Calculated properties

Task: estimate the ωB97M-V/SMD//B3LYP-D4 result for oxidation of the Si-H bond of SiH2(SiH3)-H by peracetic acid in HF-containing aqueous solution, SiH2(SiH3)-H modelling Si (3 further explicit waters, etchant at 1 mol/L, its parts already together, one-step oxidation) (remark: this method missed its lab check).
Answer: activation free energy at 25 °C (largest rise from the reactants or any earlier minimum) 139.4 kJ mol⁻¹ and log10 of the Eyring rate constant per bond (s⁻¹) at 25 °C and 1 M preassociated etchant -11.6

Q: What does HSE06 + transition-state theory with a kT/h prefactor give for a near-interface Si dangling bond with Si-Ge, Si-O and Si-Si back bonds in the stack of SiO2 on Si0.5Ge0.5(001) biaxially strained to match Si (0.7 Å into the Si0.5Ge0.5 from interface 2, total charge 0, reaction: Si-H → bare Si + H on a nearby anion) (remark: one path at one site in one model; this method missed its lab check)?
A: The log10(k_f/s⁻¹) with zero-point energy correction at 125 °C is -26.7, the log10(k_f/s⁻¹) with zero-point energy correction at 400 °C is -10.3, the log10(k_rev/s⁻¹) with zero-point energy correction at 125 °C is 6.7 and the log10(k_rev/s⁻¹) with zero-point energy correction at 400 °C is 9.4.

Q: What does HISS give for the Sn_Ga–V_As pair in zinc-blende gallium monoarsenide (F-43m) (net spin 0 μB at charge 0 and 1 μB at charge -1) (remark: the same atoms are lower as another defect; this method missed its lab check)?
A: The (0/-) charge transition level above the VBM is 1.33 eV and the (0/-) charge transition level below the CBM is 0.39 eV.

Q: What does DFT-PBEsol give for the band of the antisymmetric deformation of CH3 bonded to C (mixed with the scissor of CH2 bonded to two C; 3 modes per cell) at the reacting site after the step N-H* + Si(nPr)(OMe)3 → N-Si(nPr)(OMe)2* + MeOH on β-Si3N4(0001) with 6.0 NH2/nm² and 6.0 NH/nm² (1.5 nm² cell) (remark: such values missed their lab check in r2SCAN+rVV10; the product may have lower forms)?
A: The harmonic vibrational frequency (intensity-weighted average) is 1418 1/cm.

Task: estimate the r²SCAN+rVV10 result for the reaction TiCl4 → TiCl3* + Cl* (dissociative adsorption) on unpassivated Re(0001) surface (1.05 nm² cell) (remark: not checked against measurements; other bonds change too).
Answer: overall reaction energy, from the separated reactants to the product -3.00 eV

Q: What does r²SCAN ΔSCF on r²SCAN+rVV10 geometries give for a C atom (in C2H4O; bonded to 3 H and C) of reacted MeCHO (turned into C2H5O2 (with OH from the slab, on Ti)) on hydroxylated anatase TiO2(001) at a terminal OH coverage of 4.7 nm⁻² (coverage 0.78 per nm²) (remark: not checked against measurements; the real surface's full reconstruction is left out; other products may be lower)?
A: The core-level C 1s binding-energy shift (relative to C bonded to 3 H and C in gaseous MeCHO) is -1.35 eV, the initial-state part of the C 1s shift (relative to C bonded to 3 H and C in gaseous MeCHO) is -0.08 eV and the final-state (screening) part of the C 1s shift (relative to C bonded to 3 H and C in gaseous MeCHO) is -1.27 eV.

Q: What does r²SCAN on HSE06 geometries give for the La_Zr–Ta_Hf pair in hafnium zirconate (Pc) (polar orthorhombic phase, Hf and Zr in alternate (001) planes, charge -1, spin 1/2, about C1 symmetry, nucleus: O with 1 Hf at 2.07 Å, 2 Zr at 2.19 to 2.20 Å and 1 Ta at 2.30 Å, 2.3 Å from the atom with the most spin)?
A: The atomic spin population (Voronoi partitioning) is 0.033 electrons.

Q: What does optB86b-vdW on r²SCAN geometries give for a Co_Al center in aluminium (Fm-3m) (remark: not checked against measurements)?
A: The dissolution energy of Co, referenced to bulk Co is -0.63 eV.

Q: What does optB88-vdW//rev-vdW-DF2 give for cyclo[C(CH)CHCHCHCH]* on Si-terminated HfSi(210) (b < c < a setting) (remark: the same calculation in rev-vdW-DF2 missed its lab check)?
A: The formation energy (reference species: CH4(g), H2(g)) is 6.01 eV.

Q: What does hybrid DFT (HSE06) give for interstitial H in amorphous In-Sn-Zn-O with an In:Sn:Zn atomic ratio of 4:1:1 (150-atom sample no. 3, Fermi level at the conduction band minimum, against ½H2) (remark: a learned potential made the glass; not checked against measurements; includes a lasting rearrangement of the glass)?
A: The formation energy of the charge -1 defect at its most stable site as an OH group with two electrons trapped alongside is 0.46 eV.

Q: What does PBEsol on HSE06 geometries give for a Ge dangling bond (backed by two Ge and one O) (charge 0; spin moment 1 μB; 0.8 Å into the Ge from the interface; nearest its centre are Ge at 0.0 Å, O at 1.8 Å and Ge at 2.5 Å) in a stack of GeO2 on Ge(001) (remark: atoms' shifts narrowly missed their lab check; one small model of the interface)?
A: The defect-induced initial-state ΔE_B(Ge 2p) for one atom at a distance of 0.0 Å from the defect center is -0.02 eV, the defect-induced initial-state ΔE_B(O 1s) for one atom at a distance of 1.8 Å from the defect center is 0.11 eV, the defect-induced ΔE_B(Ge 2p) (initial state, one atom 2.5 Å from the defect center, lower of 2 distinct values there) is -0.07 eV, the initial-state ΔBE(Ge 2p) due to the defect (single atom, higher ΔBE of 2 site types 2.5 Å from defect center) is 0.01 eV, the defect-induced initial-state ΔE_B(O 1s) for one atom at a distance of 3.1 Å from the defect center is 0.11 eV and the defect-induced initial-state ΔE_B(O 1s) for one atom at a distance of 3.2 Å from the defect center is 0.11 eV.

Q: What does optB86b-vdW on r²SCAN geometries give for a Fe_C center in zirconium(IV) carbide (Fm-3m) (remark: not checked against measurements)?
A: The solution energy of Fe relative to bulk Fe and diamond is 5.30 eV.

Task: estimate the DFT (r2SCAN) result for a Ga atom (bonded to 4 O; 4.00 Å from the defect) at interstitial H (charge +1; as a hydroxyl; nearest metals Ga at 2.3 Å, Zn at 2.6 Å, Zn at 2.6 Å, Ga at 3.0 Å and Zn at 3.3 Å) in a-Ga-Zn-O (cation ratio Ga:Zn = 2:1) (remark: such values missed their lab check; a learned potential made the glass).
Answer: ⁷¹Ga quadrupolar coupling constant C_Q -15.8 MHz and quadrupole asymmetry parameter η 0.76

Task: estimate the PBEsol on HSE06 geometries result for the N_O–V_Y pair in C-type yttrium sesquioxide (charge -1, spin 1/2, on the Y site with 6 O at a mean 2.28 Å, about C1 symmetry, nucleus: O with 4 Y at 2.26 to 2.34 Å, 2.89 Å from the atom with the most spin) (remark: this charge is never the stable one).
Answer: isotropic hyperfine interaction with the oxygen-17 nucleus -5.58 MHz, uniaxial hyperfine constant b of the oxygen-17 nucleus (A∥ = a + 2b) -4.26 MHz, electric quadrupole interaction constant eQV_zz/h of O-17 -0.90 MHz and atomic spin population (Voronoi partitioning) 0.029 electrons

Q: What does HSE06 at r²SCAN's lattice give for the Zr_Al–H_i pair in wurtzite aluminium nitride (charge 0, Cs symmetry, local vibrational mode: the 3rd highest of 3)?
A: The harmonic frequency is 1272 1/cm.

Q: What does r²SCAN ΔSCF on r²SCAN+rVV10 geometries give for a surface Zr atom (bonded to 6 O; 1.8 Å below the adsorbate-free surface's top heavy atom) beside intact adsorbed Ti(NMe2)4 on (-111)-oriented monoclinic ZrO2 after surface hydroxylation (4.5 × 10¹⁴ OH/cm² in bridging sites) (coverage 0.75 per nm²) (remark: its lab check passed, but had no case like this; a bond of the surface opens; less sure for a transition metal in a compound)?
A: The E_B(Zr 3d5/2) − E_B(substrate Zr 3d5/2) is 0.13 eV, the Zr 3d5/2 BE shift from the substrate line (initial-state part only) is 0.13 eV and the relaxation contribution to the Zr 3d5/2 chemical shift with respect to the substrate peak is 0.00 eV.

Q: What does r²SCAN+rVV10 give for a C_Hf center in 1T-hafnium(IV) sulfide?
A: The Bader charge of the C atom in charge state +2 is -0.51 e, the Bader charge of the C atom in charge state 0 is -0.42 e and the Bader charge of the C atom in charge state -2 is -0.63 e.

Q: What does ωB97M-V/SMD//B3LYP-D4 give for the scission of the Si-N bond of Si(NH2)(OH)2-NHSiH3 (a Si3N4 model cluster) by H2PO4⁻ in aqueous solution (3 further explicit waters, etchant at 1 mol/L, associative path) (remark: this method missed its lab check)?
A: The relative electronic energy of the pre-reactive complex (separated reactants set to zero) is -61.7 kJ mol⁻¹, the electronic energy of TS1 (Si–O bond formation) relative to the isolated reactants is -52.6 kJ mol⁻¹, the electronic energy of formation of the first intermediate (adduct) from the isolated reactants is -108.0 kJ mol⁻¹, the ΔE_elec of the H-transfer transition state TS2 vs. separated reactants is -66.0 kJ mol⁻¹, the E_elec rel. to isolated reactants (2nd intermediate, adduct) is -84.2 kJ mol⁻¹ and the electronic energy ΔE of the third TS (rupture of the Si–N bond) measured from the isolated reactants is -66.1 kJ mol⁻¹.

Task: estimate the rev-vdW-DF2 result for dissociation of adsorbed SiH3Cl into SiH3* and Cl* on Si-terminated TaSi2(10-12) bearing 7.9 CH3 per nm² (1.53 nm² cell) (remark: this method missed its lab check on clean surfaces' barriers; the surface itself rearranges; an adsorbed state may be short-lived; it may split as it lands; the layer has a lower arrangement that the search missed; the barrier may be far too high, as the path may not begin at the reactant's lowest pose; the saddle has no imaginary mode on a rigid slab; further bonds break past the saddle).
Answer: activation energy from the adsorbed reactant 0.92 eV

Task: estimate the harmonic transition-state theory on RPBE//rev-vdW-DF2 result for the elementary step CH3CH(CH3)OH* → CH3C(CH3)OH* + H* on PF3-covered Ru(0001) with 2.9 preadsorbed PF3 per nm² (1.02 nm² cell) (remark: may be too fast, as any rise to the separated fragments isn't counted).
Answer: log10(k_f/s⁻¹) at 200 °C 0.2, log10(k_f/s⁻¹) at 300 °C 2.3 and log10(k_f/s⁻¹) at 400 °C 3.8

Task: estimate the r²SCAN+rVV10 result for hafnium-doped, cation-deficient Al0.75Sc0.25N, hexagonal BN-like polymorph with planarity enforced, 6.25% dopant and 2.08% compensating vacancies on cation sites (clamped to the wurtzite phase's (0001) plane at +1% biaxial strain, one quasi-random Al32Sc12Hf3N48 cell) (remark: not checked against measurements).
Answer: a lattice parameter 3.306 Å and cell length c 4.447 Å

Task: estimate the r²SCAN+rVV10 result for a loss peak (mostly the symmetric C-H stretch of CH3 bonded to Si) in the infrared difference spectrum (after less before, reacting groups only, field normal to the surface, 20 cm-1 line width) of the step O-H* + HfCl4 → O-HfCl3* + HCl on α-cristobalite SiO2(101) with 2.4 trimethylsilyl-capped oxygen atoms and 2.4 OH groups per nm² (1.6 nm² cell) (remark: not checked against measurements; one of several forms of this termination; the product may have lower forms).
Answer: IR intensity loss per cell (equivalent single line of the same peak height) 1.3 km/mol

Q: What does rev-vdW-DF2 give for the reaction Ni(acac)2* + H* → Ni(acac)* + Hacac* on Ni/Si-terminated NiSi(010) (axes b < a < c) (Hacac: acetylacetone (enol), acac: acetylacetonate) (remark: this method missed its lab check; the surface itself rearranges; a lower minimum lies just before the saddle; only an estimate, as no saddle converged)?
A: The transition-state energy relative to the separately adsorbed reactants is 1.13 eV.

Q: What does DFT (r2SCAN) give for the C_Ge–Si_Ge pair in α-germanium (at the measured lattice, charge 0, C3v symmetry, local vibrational mode: the 3rd highest of 4, 2-fold degenerate)?
A: The harmonic frequency is 351 1/cm, the harmonic vibrational frequency (64-site supercell, single k-point) is 359 1/cm, the harmonic vibrational wavenumber after ¹²C → ¹³C isotopic substitution of the defect's C is 351 1/cm and the wavenumber ν̃ in the harmonic approximation (Si-30 replacing Si-28 on the defect's Si site) is 343 1/cm.